According to MS2, orthorhombic TiAl2O5 in Pnnm (remark: doubtful) has a harmonic average of the effective mass of holes over crystal directions of 4.079 m_e.
At the v2-sregTM level, monoclinic Ti8C2N3 in C2/m (at a pressure of 12 GPa) shows an electronic DOS in a window of about ±0.4 eV centered on the Fermi energy of 0.487 states/eV per atom.